Simulation summary

Calculations on AlZnAsS [R3m, #160] with PBEsol on HSE06 bands + spin-orbit coupling yield an isotropically averaged electron mobility μe at 300 K of 565.3 cm2/V·s, an electron mobility in the ab plane at 300 K of 528.5 cm2/V·s, a μe along c at 300 K of 638.8 cm2/V·s, a μh (300 K, directional average) of 134.5 cm2/V·s, a 300 K ab-plane hole mobility μh of 185.3 cm2/V·s and a μh,c (300 K) of 32.99 cm2/V·s.
With r2SCAN, we obtain for YLu3Ni4Sb4 [P-43m] an electron band mass of 0.71 m₀.